* GeSi5 (P-3m1, no. 164), [0001] axis strained uniaxially by -1%: r2SCAN volume 20.4 Å^3/atom
* PtSe6Ti2 (C2/m, no. 12), under an applied pressure of 3 GPa: HSE06+D3(BJ) DOS within ~0.2 eV of E_F 0.051 states/eV per atom